Calculated properties

Rb4Cl3Br [I4/mmm, No. 139], Ba(Rb) (next to 2 Br and 4 Cl), 1 of 16 replaced
functional: r²SCAN+D4
ΔE_sub: 0.8 eV

MgHgSe2 [Pmn21], Sb substituting for Se (next to 1 Hg and 3 Mg), 1 in 16
functional: r²SCAN+SOC
remark: doubtful: it includes the strain energy of another functional's geometry
ΔE_sub: 3.0 eV

AlGaAsSb [R3m, No. 160], Mg(Ga) (next to 4 As), 1 of 8 replaced
functional: PBEsol
ΔE_sub: -0.1 eV

Au3Cu2Ge [P4/mmm], As substituting for Ge, 1 in 4
functional: r²SCAN-L
remark: doubtful: it includes the strain energy of another functional's geometry
ΔE_sub: 0.2 eV